DFT results

| Crystal | Case | Method | Shortest O–Rh bond length between adsorbate and surface [Å] | Length of the O–H bond in the adsorbed state [Å] |
|---|---|---|---|---|
| OH adsorbed on the (211) face of rhodium with an existing adlayer of 1.7 EtCp/nm² | surface cell area 1.78 nm² | rev-vdW-DF2 | 2.08 | 0.98 |